* amorphous 1:1:4 indium-gallium-zinc oxide, Zn atom (bonded to 4 O; 3.55 Å from the defect) at interstitial H (charge -1; as H on metal; nearest metals Ga at 1.6 Å, In at 2.2 Å, Zn at 2.5 Å, In at 3.4 Å and Ga at 3.5 Å): LAK on r2SCAN geometries (remark: such values missed their lab check; a learned potential made the glass; usually not the lowest form at this charge; includes a lasting rearrangement of the glass) quadrupole coupling C_Q of ⁶⁷Zn 9.9 MHz
* amorphous In-Ga-Zn oxide (In:Ga:Zn = 1:2:1), Zn atom (bonded to 4 O; 3.69 Å from the defect) at an O vacancy holding one H (charge -1; as H on metal; the missing O was bonded to 1 In, 1 Ga and 1 Zn; nearest metals In at 2.0 Å, Zn at 2.1 Å, Ga at 2.6 Å, Ga at 3.2 Å and Zn at 3.5 Å): HSE06 on r2SCAN geometries (remark: such values missed their lab check; a learned potential made the glass; metals trap two of the electrons, and in HSE06 such forms are almost never as stable as charge +1; includes a lasting rearrangement of the glass) quadrupole coupling C_Q of ⁶⁷Zn -18.4 MHz
* C2H5SH adsorbed on bare W(110), not dissociated, surface concentration 0.88E14 cm-2: vdW-DF2 (remark: at best metastable, as a reacted form is lower in r2SCAN+rVV10) shortest bond from adsorbate S to surface W 2.53 Å
* atomic Cl adsorbed on bare NiSi(010), in the setting Pnma, whose b is the shortest axis, areal density of adsorbates: 0.89 nm⁻²: r2SCAN+rVV10 (remark: the thin slab distorts; the surface is metastable, as it has a lower form) net Bader charge on the adsorbate -0.78 e, work function change on adsorption 0.15 eV, magnitude of the adsorbate's Hirshfeld spin moment 0.00 μB